DFT results

transition-state theory on r2SCAN+rVV10 (no better than guessing on published processes) gives the initial uptake of tetrakis(dimethylamido)zirconium after the inhibitor acetic acid (100 Pa; a full layer wherever it stays) on bare Cu(111) versus amorphous SiO2 with 4.1 OH per nm² (precursor at 10 Pa) (remark: this method missed its lab check on sticking probabilities; first steps on ideal surfaces, not a film's selectivity; one patch of a glass that a learned potential made; the limits are for a further step that takes 1 s or no time; the slab has a lower form; this approach missed its lab check on selectivity; uptake on Cu(111) is rough; uptake on SiO2 is rough) a lower bound on the uptake rate on Cu(111) relative to that on SiO₂ at 150 °C, as log10 of -11.4, a lower bound on the uptake rate on Cu(111) relative to that on SiO₂ at 250 °C, as log10 of -9.1, an upper bound on log10 of the uptake-rate ratio, Cu(111) to SiO₂, at 150 °C of -2.7 and an upper bound on log10 of the uptake-rate ratio, Cu(111) to SiO₂, at 250 °C of -2.0.